compound	space group	case	method	resistivity change with the assumed scattering rate scaled by 0.1 [%]	κe(600 K) from paramagnetic DMFT [W/(m K)]
MnFeSi2 (manganese iron silicide)	P2_1	double counting: fixed, bands: r2scan, kelvin: 600	r2SCAN+DMFT at 600 K with a fixed double counting	41	5.7